Simulation summary

When lutetium yttrium gallium nitride (Lu3Y2GaN6) [P-6m2, hexagonal] (keeping the Sc3Y2GaN6 lattice) is calculated with DFT-PBEsol (remark: without LO-TO splitting), the highest phonon wavenumber at q = 0 (without LO–TO splitting) is 814 1/cm. We ran DFT-PBEsol on Br1 Cl2 F4 I1 K4 [Amm2, orthorhombic] ((001)-plane biaxial strain: -4.5%) and found that its lowest zone-centre optic mode frequency (negative when imaginary) is 46.96 1/cm, its average ε∞ is 2.668 and its long-wavelength index of refraction (isotropic average) is 1.633. When Al2 As6 B1 Ga3 [P3m1, trigonal] ((0001)-plane biaxial strain: +1.6%) is calculated with GFN1-xTB (tight binding), the volume is 21.9 Å³ per atom. We ran hybrid DFT (HSE06) on ordered Co2Ge0.5Si0.5 [P4/mmm, tetragonal] and found that its magnetic moment is 0.88 μB/atom.